Calculated properties

rev-vdW-DF2 on r2SCAN+rVV10 geometries run on fluorinated silica glass (SiOF) at 7 at.% F (simulated as Si₃₆F₈O₆₈), reaction Si-F + HBr → Si-Br + HF of one molecule with one Si-F bond, cleavage of one 1.59 Å bond chosen for a low-lying transition state, between an attacked Si bonded to 1 F and 3 O and a leaving F bonded to 1 Si (remark: barely checked against measurements; the glass is a bond-switching model; probably about 0.2 eV too low, to judge by coupled cluster on molecules) finished: transition-state energy relative to the gas-phase molecule and pristine glass = 1.30 eV, ΔE‡ relative to the molecule's lowest minimum beside the bond = 1.49 eV
r2SCAN+rVV10 run on single W atom on free-standing graphene with a C monovacancy whose 3 edge atoms are substituted by N, adatom at its binding site (remark: this method missed its lab check) finished: absolute out-of-plane displacement from the sheet mid-plane = 1.30 angstrom
DFT (PBEsol) run on Si impurity at the hcp-Ru Σ13(314̄0)[0001] STGB, 1 solute atom per 0.83 nm² (remark: the same calculation in r2SCAN missed its lab check) finished: segregation energy at the preferred site with respect to the substitutional position in bulk Ru (negative = exothermic) = -1.47 eV
r2SCAN meta-GGA run on silicon (Si) in #227, cleavage along a (111) plane decorated with H interstitials, H areal density 3.9 nm⁻², i.e. 1 per 2 in-plane primitive cells, uncharged cell, interlayer spacing 2.36 Å at the cut (remark: on a k-mesh that may miss the band edges) finished: computed energy gap Eg with the separation across the cleavage plane rigidly increased by 0.25 Å = 0.00 eV, computed energy gap Eg with the separation across the cleavage plane rigidly increased by 0.45 Å = 0.00 eV, computed energy gap Eg with the separation across the cleavage plane rigidly increased by 0.65 Å = 0.00 eV, computed energy gap Eg with the separation across the cleavage plane rigidly increased by 0.9 Å = 0.00 eV, computed energy gap Eg with the separation across the cleavage plane rigidly increased by 1.4 Å = 0.00 eV, computed energy gap Eg with the separation across the cleavage plane rigidly increased by 2.2 Å = 0.12 eV
DD-RSH-CAM run on 4H-silicon carbide, Taᵢ finished: shortest Ta–C bond length, q = -1 = 2.20 angstrom
r2SCAN meta-GGA run on amorphous InGaZnO4 of low density (5.24 g/cm³), O atom (bonded to 2 In and 1 Zn at 1.95 to 2.19 Å), defect-free, quenched sample 1 (remark: such values missed their lab check; a learned potential made the glass) finished: oxygen-17 quadrupolar coupling C_Q = 4.80 MHz, ηQ = 0.39
r2SCAN meta-GGA run on polar orthorhombic Hf₀.₅Zr₀.₅O₂ (space group 29) with cation-site Mg at 6.25% and compensating O vacancies on 3.12% of the O sublattice, (001) layer biaxially strained by 0%, one Hf₁₅Zr₁₅Mg₂O₆₂ quasirandom cell, no configurational averaging (remark: not checked against measurements) finished: computed bandgap (counting any defect levels) = 4.3 eV
scalar-relativistic ωB97M-V run on boron–selenium neutral-atom pair in isolation, head-on impact, CM-frame energies, lowest electronic state obtained (remark: not checked against measurements) finished: r_min at 1 eV = 1.330 angstrom, r_min at 3 eV = 1.284 angstrom, r_min at 10 eV = 1.175 angstrom, r_min at 30 eV = 1.007 angstrom, r_min at 100 eV = 0.756 angstrom, r_min at 300 eV = 0.540 angstrom
r2SCAN meta-GGA run on aluminum arsenide (AlAs) in #216, coherent twin interface on the (111) plane, rotation twin, 3% tensile strain normal to the plane, including the work done against that constant stress (remark: not checked against measurements) finished: fault energy per unit area = 7.6 mJ/m²
r2SCAN ΔSCF on r2SCAN+rVV10 geometries run on clean monoclinic HfO₂(1̄11) slab, surface Hf atom (bonded to 6 O, and to O of the adsorbate; 1.1 Å below the adsorbate-free surface's top heavy atom) beside the adsorbed product of the step MoO2Cl2 → MoO2Cl* + Cl*, 0.76 nm⁻² coverage (remark: its lab check passed, but had no case like this; the product may have lower forms; less sure for a transition metal in a compound) finished: ΔBE(Hf 4f7/2) vs. the substrate peak = -0.11 eV, Hf 4f7/2 BE shift from the substrate line (initial-state part only) = -0.18 eV, final-state contribution to the Hf 4f7/2 core-level shift relative to the substrate peak = 0.07 eV
HSE06 (relaxed in HSE06) run on single O₂ molecule in an interstitial position in amorphous 1:5 In-Zn oxide, void-adjacent site whose q = 0 configuration is triplet O₂ bound end-on to Zn, O–Zn = 2.34 Å, distal O not metal-bound (remark: a learned potential made the glass; not checked against measurements, and a related check on crystals missed; one site in one model; includes a lasting rearrangement of the glass) finished: (0/2−) CTL below the CBM = 0.36 eV, (0/−) CTL below the CBM = 1.13 eV, (−/2−) CTL below the CBM = -0.42 eV
HSE06-D3(BJ)//r2SCAN+rVV10 run on hydroxylated beta-Ga₂O₃ (010) surface with 5.8 terminal and 5.8 bridging OH groups per square nanometre, reaction O-H* + GaEt3 → O-GaEt2* + C2H6 (first ligand exchange), 1.37 nm² supercell (remark: r2SCAN+rVV10 missed its lab check on barriers; a lower path may exist) finished: activation energy from the adsorbed state = 0.78 eV, apparent activation energy (TS relative to the separated reactants) = -0.48 eV, reverse reaction barrier relative to the adsorbed product state = 1.52 eV, overall kinetic barrier for reaction and desorption (largest cumulative climb between any state and a later one) = 0.78 eV
transition-state theory on HSE06-D3(BJ)//r2SCAN+rVV10 with a ωB97M-V cluster correction run on otherwise H-passivated Ge(110) surface, reaction Si2H6(g) → SiH3* + SiH3* (dissociative adsorption) at two bonded surface atoms (bare Ge and bare Ge), 1.36 nm² supercell (remark: r2SCAN+rVV10 missed its lab check on barriers) finished: log10 of the number of barrier crossings per second per free site from the gas at 1 Torr, 300 °C = -2.9, log10 of the number of barrier crossings per second per free site from the gas at 1 Torr, 400 °C = -2.3, log10 of the number of barrier crossings per second per free site from the gas at 1 Torr, 500 °C = -1.8, lg(k/s⁻¹), adsorbed state → TS, at 300 °C = 3.5, lg(k/s⁻¹), adsorbed state → TS, at 400 °C = 4.7, lg(k/s⁻¹), adsorbed state → TS, at 500 °C = 5.5
r2SCAN meta-GGA run on monoclinic (P21/c) ZrO2 with Sc on 6.25% of the cation sites and compensating vacancies on 1.56% of the O sites, clamped to the polar phase's (111) plane at 0% biaxial strain, in its own lowest orientation, one quasi-random Zr30Sc2O63 cell (remark: not checked against measurements; the monoclinic phase is strongly distorted) finished: energy referenced to the polar Pca21 film = 25.3 meV per formula unit
ωB97X-D3(BJ) run on gaseous MoCpH(CO)⁻, doublet, anion of: carbonyl(cyclopentadienyl)hydridomolybdenum (remark: a ground state's spin is unsure) finished: Hirshfeld spin population on the terminal H atom bonded to the central Mo = 0.00, Hirshfeld spin on the bound CO = -0.03
PBE0-D3(BJ) run on gas-phase reaction Ru(allyl)2(cod) + NH3 → Ru(allyl)(NH2)(cod) + propene, cod: 1,5-cyclooctadiene (remark: not checked against measurements) finished: 298 K reaction enthalpy = 88.5 kJ mol⁻¹, ΔS_rxn at 298 K and 1 bar = 58 J/(mol K)